Calculated properties

| Crystal | Symmetry | Method | ν of the most intense IR absorption [1/cm] | IIR of the most intense line [km/mol per formula unit] | Volume-normalised total infrared band strength [km/mol per Å³] | Fraction of the total IR intensity in the strongest line [%] | Frequency of the highest optical mode at q = 0 neglecting LO–TO splitting [1/cm] |
|---|---|---|---|---|---|---|---|
| Ba3Sc4O9 | P63/m | r²SCAN | 287 | 4708 | 67.72 | 30 | 752 |